Simulation summary

crystal	case	theory	remark	mean shift of the O K-edge absorption onset relative to the same atom in the defect-free structure (16 sites) [eV]	lowest value over 16 sites of the oxygen K-edge X-ray absorption onset shift, referenced to the same atom without the defect [eV]	O K-edge absorption onset shift relative to the same atom without the defect, maximum over 16 sites [eV]	standard deviation (1σ) of the O K-edge absorption onset shift over 16 sites [eV]	E_onset(defect) − E_onset(defect-free) for the O K edge of the same atom, averaged over the 3 sites bound to 1 In and 2 Ga [eV]	shift of the onset of the O K-edge absorption (relative to the same atom without the defect, mean over the 4 sites where it's bonded to 1 In, 1 Ga and 2 Zn) [eV]
InGaZnO4 quenched into the amorphous state at 270 K ps⁻¹	O atom (of those within 4 Å) whose 1s level changes most at an O vacancy (charge +2)	LAK with a full core hole on r2SCAN geometries	such values missed their lab check; a learned potential made the glass; some sites aren't minima in HSE06; some sites include a lasting rearrangement of the glass	-0.33	-1.46	0.62	0.65	-0.36	-0.13